DFT results

formula	symmetry	system	functional	remark	result
NaAgGa2Te4 (sodium silver gallium telluride)	I-4	-2.25% (001) biaxial strain	WC	-	calculated smallest direct gap 0.771 eV
HfCdGa2	P4/mmm	-	PBEsol	-	elastic constant C13 70.07 GPa; elastic constant C33 186.6 GPa; elastic constant C44 47.52 GPa; Poisson's ratio (Hill average) 0.291; longitudinal speed of sound in a polycrystal 4.147 km/s; transverse speed of sound in a polycrystal 2.253 km/s
SnGe (tin germanide)	Cmcm	in the AlGe lattice	HSE06	-	density of states within about 0.2 eV of the Fermi level 0.367 states/eV per atom; mean Fermi velocity 12.63 10⁵ m/s
intermetallic WCu5	P-62m	-	r²SCAN+SOC	-	density of states within about 0.2 eV of the Fermi level 0.375 states/eV per atom
Mn3SnAs (manganese tin arsenide)	P-4m2	-	HISS	-	density of states within about 0.4 eV of the Fermi level 0.336 states/eV per atom; largest spin moment on one atom 4.677 μB
intermetallic WPt2	I4/mmm	in the TaPt2 lattice	PBEsol	-	lowest optical phonon at the zone centre (negative if imaginary) 56.26 cm⁻¹
CsBa2TlI6 (cesium barium thallium iodide)	R3	-	PBEsol	without LO-TO splitting	highest zone-center phonon 103 cm⁻¹
In2BiSbS6	Pmn2_1	-0.75% (100) biaxial strain	RS-DDH	-	calculated smallest direct gap 2.416 eV